DFT results

SrTe2 [I4/mcm]; r²SCAN; crystallographic density Dx 5.39 g/cm³; energy relative to competing phases 22 meV per atom; cohesion energy 3.45 eV atom⁻¹
GaLaSe2 [Pm]; r²SCAN+rVV10; crystallographic density Dx 6.19 g/cm³; energy relative to competing phases 28 meV per atom; cohesion energy 4.78 eV atom⁻¹